Simulation summary

Within harmonic transition-state theory on optB88-vdW//rev-vdW-DF2, the surface reaction cod* + O* → cyclo[CCH2CH2CHCHCH2CH2CH]* + OH* on the (100) facet of Rh (cod: 1,5-cyclooctadiene) (remark: the same calculation in rev-vdW-DF2 missed its lab check on barriers) is found to have a 200 °C forward rate constant per site at unit coverages, log10(k/s⁻¹) of 3.8, a 300 °C forward rate constant per site at unit coverages, log10(k/s⁻¹) of 5.3, a 400 °C forward rate constant per site at unit coverages, log10(k/s⁻¹) of 6.4 and a log10 of the reverse rate coefficient in s⁻¹ per surface site at 300 °C, for unit coverages of the reacting species of 3.1.